Q: What does Meep, on r²SCAN give for cubic ScNi (space group Pm-3m, cubic)?
A: The polarization extinction ratio (PER) of the wire grid at 193 nm is 8.6 dB and the wire-grid polarizer transmittance at 193 nm is 25 %.

Q: What does Meep, on r²SCAN give for cubic Pa2Os6B (space group Fm-3m, cubic)?
A: The polarization extinction ratio (PER) of the wire grid at 193 nm is 21.0 dB and the wire-grid polarizer transmittance at 193 nm is 37 %.

Task: estimate the Meep, on r²SCAN with the gap of G0W0@r²SCAN result for BaGeS3 (space group P21/c) (gap: G0W0, wavelength: 193, period: 100, width: 30, height: 150).
Answer: polarization extinction ratio (PER) of the wire grid at 193 nm 32.8 dB and wire-grid polarizer transmittance at 193 nm 16 %

Task: estimate the Meep, on r²SCAN result for A15 Nb3Sn (space group Pm-3n, cubic).
Answer: polarization extinction ratio (PER) of the wire grid at 193 nm 22.2 dB and wire-grid polarizer transmittance at 193 nm 32 %

Task: estimate the Meep, on r²SCAN with the gap of HSE06 result for rutile-type VF2.
Answer: polarization extinction ratio (PER) of the wire grid at 193 nm 1.6 dB and wire-grid polarizer transmittance at 193 nm 79 %

Task: estimate the Meep, on r²SCAN result for Mg2Rh3Al (space group P-3m1).
Answer: polarization extinction ratio (PER) of the wire grid at 193 nm 14.2 dB and wire-grid polarizer transmittance at 193 nm 25 %

Q: What does Meep, on r²SCAN give for LaAu (space group Pnma)?
A: The polarization extinction ratio (PER) of the wire grid at 193 nm is 19.8 dB and the wire-grid polarizer transmittance at 193 nm is 28 %.

Task: estimate the Meep, on r²SCAN+U with the gap of VASP's G0W0@r²SCAN result for trigonal Mn3Nb6O11 (space group P-3m1, trigonal) (gap: G0W0, wavelength: 193, period: 100, width: 30, height: 150).
Answer: polarization extinction ratio (PER) of the wire grid at 193 nm 33.6 dB and wire-grid polarizer transmittance at 193 nm 29 %

Task: estimate the Meep, on r²SCAN with the gap of HSE06 result for CaAlGeH (space group P4/nmm).
Answer: polarization extinction ratio (PER) of the wire grid at 193 nm 10.1 dB and wire-grid polarizer transmittance at 193 nm 27 %

Q: What does Meep, on r²SCAN+D4 give for trigonal GeSb4Se4 (space group P-3m1, trigonal)?
A: The polarization extinction ratio (PER) of the wire grid at 193 nm is 5.9 dB and the wire-grid polarizer transmittance at 193 nm is 20 %.

Task: estimate the Meep, on r²SCAN+rVV10 result for AuSn3Se2 (space group I4/mmm).
Answer: polarization extinction ratio (PER) of the wire grid at 193 nm 8.4 dB and wire-grid polarizer transmittance at 193 nm 23 %

Task: estimate the Meep, on r²SCAN with the gap of HSE06 result for chalcopyrite CuAlTe2.
Answer: polarization extinction ratio (PER) of the wire grid at 193 nm 24.8 dB and wire-grid polarizer transmittance at 193 nm 34 %

Task: estimate the Meep, on r²SCAN with the gap of HSE06 result for Ca3Ga3TaSi2O14 (space group P321).
Answer: polarization extinction ratio (PER) of the wire grid at 193 nm 5.8 dB and wire-grid polarizer transmittance at 193 nm 69 %

Task: estimate the Meep, on r²SCAN result for cubic V3Fe3C (space group Fd-3m, cubic).
Answer: polarization extinction ratio (PER) of the wire grid at 193 nm 17.6 dB and wire-grid polarizer transmittance at 193 nm 31 %

Task: estimate the Meep, on r²SCAN+U with the gap of HSE06 result for tetragonal MgTi2O4 (space group I4_1/a, tetragonal).
Answer: polarization extinction ratio (PER) of the wire grid at 193 nm 14.3 dB and wire-grid polarizer transmittance at 193 nm 44 %

Q: What does Meep, on r²SCAN give for orthorhombic ScFe3Si2 (space group Pmmn, orthorhombic) (gap: HSE06, wavelength: 193, period: 100, width: 30, height: 150)?
A: The polarization extinction ratio (PER) of the wire grid at 193 nm is 22.5 dB and the wire-grid polarizer transmittance at 193 nm is 29 %.